amorphous In-Ga oxide (In:Ga = 2:1), Ga atom (bonded to 5 O; 3.96 Å from the defect) (the lower in coupling of 2 such) at an O vacancy (charge +2; the missing O was bonded to 4 In; nearest metals In at 2.2 Å, In at 2.4 Å, In at 2.6 Å, In at 2.7 Å and In at 3.5 Å) / HSE06 on r2SCAN geometries (remark: such values missed their lab check; a learned potential made the glass) / quadrupole coupling C_Q of ⁷¹Ga: -28.9 MHz
amorphous In-Ga-Zn oxide (In:Ga:Zn = 1:2:1), Zn atom (bonded to 4 O; 3.27 Å from the defect) at an O vacancy (charge 0; the missing O was bonded to 1 In and 2 Ga; nearest metals Ga at 1.5 Å, Ga at 1.6 Å, In at 2.3 Å, Zn at 2.9 Å and Zn at 2.9 Å) / DFT (r2SCAN) (remark: such values missed their lab check; a learned potential made the glass) / quadrupole coupling C_Q of ⁶⁷Zn: 24.3 MHz / field-gradient asymmetry η: 0.62